Q: What does r2SCAN+rVV10 give for orthorhombic La3AlS6 [Cmc21]?
A: The V/N is 25.9 Å3/atom.

Task: estimate the r2SCAN+rVV10 result for trigonal SrMg2Sb2 [P-3m1] (at 300 K).
Answer: 3rd-order/2nd-order force ratio in percent for thermal displacements with classical statistics 20, % of heat-carrying phonon scattering from 4ph processes 11 and coherences' conductivity κC as a percentage of total lattice thermal conductivity 1

Task: estimate the r2SCAN + spin-orbit coupling result for hole transport in monoclinic LiScP2O7 [P21] (remark: The holes are so heavy that they may hop rather than move in bands, which the calculation assumes).
Answer: peak τ-scaled power factor σS²/τ at room temperature 12 ×10¹⁰ W/(m K² s), peak τ-scaled power factor σS²/τ at 600 K 11 ×10¹⁰ W/(m K² s) and peak τ-scaled power factor σS²/τ at 900 K 9.7 ×10¹⁰ W/(m K² s)

Q: What does r2SCAN give for trigonal BiB2O4F [P32] (at 300 K)?
A: The median mean free path Λ of thermal energy carriers is 39 nm, the thermal-conductivity-weighted median phonon group velocity is 2.6 km/s and the median lifetime of heat-carrying phonons is 11 ps.

Task: estimate the r2SCAN result for L12 PdCu3 [Pm-3m].
Answer: NN Pd–Cu separation 2.60 angstrom

Task: estimate the r2SCAN result for GdNiSb [F-43m] (at 600 K).
Answer: median mean free path Λ of thermal energy carriers 11 nm, thermal-conductivity-weighted median phonon group velocity 2.4 km/s and median lifetime of heat-carrying phonons 4.6 ps

Q: What does r2SCAN give for tetragonal Zr3SiO8 [I-42m] (remark: without LO-TO splitting)?
A: The maximum zone-center phonon frequency (no LO-TO splitting) is 847 cm-1.

Task: estimate the r2SCAN result for monoclinic MgZn2(AsO4)2 [P21/c] (at 300 K).
Answer: median mean free path Λ of thermal energy carriers 15 nm, thermal-conductivity-weighted median phonon group velocity 2.4 km/s and median lifetime of heat-carrying phonons 5.3 ps

When PbS (rock-salt, Fm-3m) is measured, the electronic permittivity is 18.4.
Task: estimate the r2SCAN+rVV10 and r2SCAN result for orthorhombic PbS [Cmcm].
Answer: wavenumber of the most intense Raman band 218 cm-1, percentage of the total Raman spectral area in the strongest line 79, scattering efficiency per unit path length and solid angle of the strongest Raman peak 22000 ×10⁻⁹ per cm per sr, total Raman scattering efficiency 28000 ×10⁻⁹ per cm per sr and directionally averaged high-frequency permittivity 12.09

Q: What does r2SCAN give for monoclinic Sr3MoN4 [C2/c]?
A: The conduction-band Fröhlich electron–phonon coupling constant is 2.53, the polaronic binding energy of a conduction electron is 117 meV, the polaron mass for electrons is 1.9 m0, the Fröhlich electron-phonon coupling parameter for holes is 8.42 and the averaged LO-phonon energy ELO is 45 meV.

Q: What does r2SCAN + spin-orbit coupling give for hole transport in monoclinic Ca2InSbO6 [P21/c] (remark: The holes are so heavy that they may hop rather than move in bands, which the calculation assumes)?
A: The Seebeck coefficient at room temperature and a carrier concentration of 1e+18 cm⁻³ is 734 μV/K, the Seebeck coefficient at room temperature and a carrier concentration of 1e+19 cm⁻³ is 536 μV/K, the Seebeck coefficient at room temperature and a carrier concentration of 1e+20 cm⁻³ is 339 μV/K and the Seebeck coefficient at room temperature and a carrier concentration of 1e+21 cm⁻³ is 155 μV/K.

Q: What does r2SCAN give for orthorhombic Cu3TaTe2S2 [Cmm2]?
A: The mean onsite force constant of the copper atoms is 70 N/m, the mean onsite force constant of the tantalum atoms is 364 N/m, the mean onsite force constant of the tellurium atoms is 141 N/m and the mean onsite force constant of the sulfur atoms is 157 N/m.

Task: estimate the r2SCAN result for monoclinic Pb3Zr2TiO9 [Cm].
Answer: percent expansion of the a axis for 1% volume expansion 0.51, percentage b-axis strain at 1% volumetric strain 0.29 and percentage change in lattice constant c for a volume change of 1% 0.21

Q: What does r2SCAN and r2SCAN+rVV10 give for tetragonal InSnO2F [P4mm] (remark: signs depend on the cell's orientation)?
A: The electronic EO coefficient r33^el is 2.78 pm/V, the electronic EO coefficient r51^el is 0.09 pm/V and the electronic EO coefficient r13^el is 0.08 pm/V.

Q: What does HSE06 + spin-orbit coupling give for n-type carriers in orthorhombic NbRhSi [Pnma]?
A: The peak τ-scaled power factor σS²/τ at room temperature is 0.50 ×10¹⁰ W/(m K² s), the peak τ-scaled power factor σS²/τ at 600 K is 0.64 ×10¹⁰ W/(m K² s) and the peak τ-scaled power factor σS²/τ at 900 K is 0.74 ×10¹⁰ W/(m K² s).

Task: estimate the r2SCAN+U and HSE06 result for triclinic TiV3O8 [P1] (remark: signs depend on the cell's orientation).
Answer: piezoelectric charge coefficient d31 -0.4 pC/N, piezoelectric charge coefficient d32 0.2 pC/N, piezoelectric charge coefficient d33 1.2 pC/N, piezoelectric charge coefficient d34 0.3 pC/N, piezoelectric charge coefficient d35 1.7 pC/N and piezoelectric charge coefficient d36 1.2 pC/N